{"formula": "YBC", "sg": "P-6m2, hexagonal", "xc": "r²SCAN+SOC", "remark": "doubtful: it includes the strain energy of another functional's geometry", "YB2–YC2 mixing energy (P6/mmm endmembers as reference) [meV per atom]": -85.24}